Computed values

Q: What does scalar-relativistic PBE0 give for an isolated pair of neutral Ge and Ba atoms (lowest electronic state found, classical scattering by the repulsive part of the potential, by centre-of-mass energy) (remark: not checked against measurements)?
A: The momentum-transfer cross section at 100 eV is 5.10 Å², the momentum-transfer cross section at 300 eV is 3.12 Å², the momentum-transfer cross section at 1000 eV is 1.72 Å² and the momentum-transfer cross section at 3000 eV is 0.900 Å².

Q: What does PBEsol on r2SCAN+rVV10 geometries give for a short-circuited W(110)/Hf₀.₅Zr₀.₅O₂(001)/W(110) capacitor with a polar Pca2_1 film (8 cation planes thick, ordered alloy, bcc W strained to fit the film, single domain, polarization counted from cubic fluorite, with Si in place of all the outermost cations at its top interface, polarized toward the top interface) (remark: not checked against measurements)?
A: The out-of-plane electric field in the film (negative when opposite to the polarization) is -1.5 MV/cm.